Simulation summary

r2SCAN, at 300 K with vibrations gives ScZr3N4 (space group Pm-3m) a phonon-corrected volume V at 300 K from the r2SCAN meta-GGA of 11.99 Å^3/atom. r2SCAN, at 300 K with vibrations gives MnGe (space group P213) a phonon-corrected volume V at 300 K from the r2SCAN meta-GGA of 14.69 Å^3/atom.